Computed values

According to PBEsol+SOC, a Co dopant on a Zn site in kesterite-type SnZnCu2S4 (sublattice concentration 1/4) has a net spin magnetization integrated over the cell of 2.995 Bohr magnetons, a largest local magnetic moment (spin contribution) of 2.044 Bohr magnetons and a max. abs. orbital moment on a single atom of 0.129 Bohr magnetons.
At the r²SCAN+D3(BJ) level, a Mo dopant on a Nb site in NbGaO4 (space group P2/c) (sublattice concentration 1/8) shows a net spin magnetization integrated over the cell of 1 Bohr magnetons and a largest local magnetic moment (spin contribution) of 0.561 Bohr magnetons.
At the AM05 level, a neutral As vacancy in Au2Ba4AsP (space group P2/m) (32 atoms per supercell) (remark: doubtful) shows a net spin magnetization integrated over the cell of 0.000 Bohr magnetons and a largest local magnetic moment (spin contribution) of 0.000 Bohr magnetons.
At the r2SCAN level, a neutral Ta vacancy in TaPO5 (space group P4/nmm) (28-atom cell) shows a net spin magnetization integrated over the cell of 5 Bohr magnetons.
According to HSE06, an In dopant on a Cd site in zincblende CdSe (sublattice concentration 1/16) (remark: doubtful) has a net spin magnetization integrated over the cell of 0.999 Bohr magnetons.
According to PBEsol, Au substituting for Mg in MgZn3S4 (space group I-42m) (1 in 4) (remark: doubtful) has a net spin magnetization integrated over the cell of 0.329 Bohr magnetons and a largest local magnetic moment (spin contribution) of 0.083 Bohr magnetons.
According to PBEsol, a Gd dopant on a Bi site in Bi2O2Se (space group I4/mmm) (sublattice concentration 1/10) has a net spin magnetization integrated over the cell of 7 Bohr magnetons and a largest local magnetic moment (spin contribution) of 6.782 Bohr magnetons.
According to PBEsol, a N dopant on an O site (site 1 of 2) in WNaKO2F4 (space group P4/nmm) (12.5% N-doped) has a net spin magnetization integrated over the cell of 1 Bohr magnetons and a largest local magnetic moment (spin contribution) of 0.480 Bohr magnetons.
At the HSE06+D3(BJ) level, a P dopant on a S site in PtTiSTe3 (space group P3m1) (sublattice concentration 1/4) shows a net spin magnetization integrated over the cell of 0.001 Bohr magnetons and a largest local magnetic moment (spin contribution) of 0.001 Bohr magnetons.
According to LAK, a Se dopant on a Cl site in RuAgKCl6 (space group P312) (16.7% Se-doped) has a net spin magnetization integrated over the cell of 1 Bohr magnetons and a largest local magnetic moment (spin contribution) of 0.873 Bohr magnetons.
According to r²SCAN+D3(BJ), a Bi dopant on a S site in chalcopyrite AlCuS2 (sublattice concentration 1/16) has a net spin magnetization integrated over the cell of 1 Bohr magnetons and a largest local magnetic moment (spin contribution) of 0.210 Bohr magnetons.
At the PBEsol level, neutral antisite Se on the Sb sublattice (site 3 of 4) in a sheet of Bi2Sb4SeTe8 (30 atoms per supercell) (remark: doubtful) shows a net spin magnetization integrated over the cell of 0.333 Bohr magnetons and a largest local magnetic moment (spin contribution) of 0.070 Bohr magnetons.
At the r2SCAN level, S substituting for Br (6-fold site) in CsLi2BaBr5 (space group P4/mmm) (1 in 20) shows a net spin magnetization integrated over the cell of 1 Bohr magnetons and a largest local magnetic moment (spin contribution) of 0.627 Bohr magnetons.
At the r2SCAN level, a vanadium dopant on a Si site (site 1 of 3) in ordered Si0.5Ge0.5 (space group P63mc) (sublattice concentration 1/18) (remark: doubtful: the moment doesn't fit the electron count, so bands are partly filled on this k-mesh) shows a net spin magnetization integrated over the cell of 1.878 Bohr magnetons and a largest local magnetic moment (spin contribution) of 1.908 Bohr magnetons.
At the LDA level, the neutral As self-interstitial in ordered Ga0.25Al0.75As (space group Cm) (32 atoms per supercell) (remark: doubtful) shows a net spin magnetization integrated over the cell of 0.000 Bohr magnetons and a largest local magnetic moment (spin contribution) of 0.000 Bohr magnetons.
At the r²SCAN+rVV10 level, Ge substituting for N (site 3 of 3) in Y2C3N6 (space group C2/m) (1 in 18) shows a net spin magnetization integrated over the cell of 1 Bohr magnetons and a largest local magnetic moment (spin contribution) of 0.086 Bohr magnetons.
According to r2SCAN, a neutral In-on-P antisite (site 1 of 3) in In4Al2P3As3 (space group P3m1) (48-atom cell) (remark: doubtful) has a net spin magnetization integrated over the cell of 0.222 Bohr magnetons and a largest local magnetic moment (spin contribution) of 0.032 Bohr magnetons.
According to PBEsol, a Zr dopant on a vanadium site in VCaNaO4 (space group Cmcm) (sublattice concentration 1/4) has a net spin magnetization integrated over the cell of 1 Bohr magnetons and a largest local magnetic moment (spin contribution) of 0.275 Bohr magnetons.
According to PBEsol, a Na dopant on a Lu site (site 2 of 2) in Lu2SiO5 (space group P21/c) (sublattice concentration 1/8) (remark: doubtful: the cell isn't fully relaxed) has a net spin magnetization integrated over the cell of 2 Bohr magnetons and a largest local magnetic moment (spin contribution) of 0.317 Bohr magnetons.
At the SOGGA level, a Lu dopant on a Ho site in Ho2CN2O2 (space group P-3m1) (sublattice concentration 1/8) shows a net spin magnetization integrated over the cell of 28 Bohr magnetons and a largest local magnetic moment (spin contribution) of 3.855 Bohr magnetons.
According to SCAN, Br substituting for O in HfSiO4 (space group I41/amd) (1 in 24) has a net spin magnetization integrated over the cell of 1 Bohr magnetons and a largest local magnetic moment (spin contribution) of 0.242 Bohr magnetons.
According to HSE06, Ni substituting for Pt (site 3 of 3) in Pt5Au (space group P4/mmm) (20% Ni) (remark: doubtful) has a net spin magnetization integrated over the cell of 2.115 Bohr magnetons.
According to HSE06, a Mg dopant on a Na site in NaC (space group Immm) (sublattice concentration 1/16) (remark: doubtful) has a net spin magnetization integrated over the cell of 0.000 Bohr magnetons and a largest local magnetic moment (spin contribution) of 0.000 Bohr magnetons.
According to SOGGA, a neutral Sb vacancy in Zn2ScSbO6 (space group R3) (40 atoms per supercell) has a net spin magnetization integrated over the cell of 4.999 Bohr magnetons and a largest local magnetic moment (spin contribution) of 0.413 Bohr magnetons.
At the LDA level, Mo substituting for Cr in HfCrRuAl (space group F-43m) (1 in 8) (remark: doubtful: the moment doesn't fit the electron count, so bands are partly filled on this k-mesh) shows a net spin magnetization integrated over the cell of 23.3 Bohr magnetons and a largest local magnetic moment (spin contribution) of 2.744 Bohr magnetons.
According to r2SCAN, a Pt dopant on a vanadium site in VSe (space group Cmcm) (sublattice concentration 1/16) (remark: doubtful) has a net spin magnetization integrated over the cell of 4.997 Bohr magnetons and a largest local magnetic moment (spin contribution) of 2.564 Bohr magnetons.
At the PBEsol level, a neutral In vacancy (site 4 of 4) in ordered In0.8Ga0.2As (space group Cm) (30 atoms per supercell) (remark: doubtful) shows a net spin magnetization integrated over the cell of 0.172 Bohr magnetons and a largest local magnetic moment (spin contribution) of 0.012 Bohr magnetons.
At the PBEsol level, an As dopant on a Se site (site 2 of 2) in MnCa5Se6 (space group C2/m) (sublattice concentration 1/18) shows a net spin magnetization integrated over the cell of 14 Bohr magnetons and a largest local magnetic moment (spin contribution) of 4.450 Bohr magnetons.
According to SCAN, a Cl dopant on an O site (site 2 of 3) in MoZrO5 (space group C2/c) (sublattice concentration 1/20) has a net spin magnetization integrated over the cell of 1 Bohr magnetons and a largest local magnetic moment (spin contribution) of 0.742 Bohr magnetons.
According to r²SCAN+rVV10, a Co dopant on a Nb site in lithium niobite (NbLiO2) (sublattice concentration 1/8) has a net spin magnetization integrated over the cell of 4 Bohr magnetons and a largest local magnetic moment (spin contribution) of 2.457 Bohr magnetons.
At the r2SCAN level, a Mo dopant on a Sn site in chalcopyrite SnZnAs2 (space group I-42d) (sublattice concentration 1/8) shows a net spin magnetization integrated over the cell of 2 Bohr magnetons and a largest local magnetic moment (spin contribution) of 1.448 Bohr magnetons.
According to PBEsol, the neutral O interstitial in InAg5F8 (space group I-4) (28 atoms per supercell) has a net spin magnetization integrated over the cell of 2.07 Bohr magnetons and a largest local magnetic moment (spin contribution) of 0.711 Bohr magnetons.